First-principles data

| Crystal | Symmetry | System | Theory | Result |
|---|---|---|---|---|
| elemental silicon-I | - | ruthenium at an interstitial site (Ru_i) | r2SCAN | minimum Ru–Si interatomic distance in charge state +1 2.41 Å; minimum Ru–Si interatomic distance in charge state 0 2.42 Å |
| ordered Ge0.25Si0.75 | P-4m2, no. 115 | ruthenium on the silicon site (Ru_Si), an ordered alloy, on the 1c site with 4 Si neighbours at a mean 2.36 Å | DD-RSH-CAM | minimum Ru–Si interatomic distance in charge state 0 2.29 Å; off-centre displacement of the Ru atom at charge 0 0.05 Å |